Computed values

Compound; Symmetry; Functional; V/N [Å³/atom]
RbTlZn2Sb2; P-3m1; MACE-MPA-0 (machine-learned potential); 32.7
rhombohedral UCaO4; -; PBEsol; 12.5
Ba2AlSnAs; P21/m; GAM; 38.4
SnCdPAs; #24; MACE-MPA-0 (machine-learned potential); 27.7